Crystal & Symmetry & Method & Real part of the refractive index for E ∥ a at 589 nm & Refractive index for 589 nm light polarised parallel to the b-axis & Refractive index for 589 nm light polarised parallel to the c-axis \\
\hline
NaCrHfO4 & Imma & r²SCAN+U shifted to the HSE06 gap & 1.95 & 1.95 & 1.94 \\